Calculated properties

Within DFT-PBEsol, hexagonal Ba2Cu2PSb [P-6m2, #187] (+1% biaxial strain in the (0001) plane) (remark: doubtful) is found to have an average DOS within approximately ±0.2 eV of the Fermi level of 0.203 states/eV per atom and an E_strain of 1.880 meV atom⁻¹.
Within RPBE, CdC2Se2 [Pc] (remark: doubtful) is found to have an average DOS within approximately ±0.2 eV of the Fermi level of 0.052 states/eV per atom.